DFT results

solid Al2(StBu)6, molecular crystal, space group P-1, 1 formula unit per primitive cell, an ordered model of a disordered crystal by rev-vdW-DF2 => mean r(Al–S) 2.295 angstrom, shortest non-bonded S...H distance between molecules 2.79 angstrom, shortest intermolecular H···H distance 2.11 angstrom, shortest non-bonded C...H distance between molecules 2.78 angstrom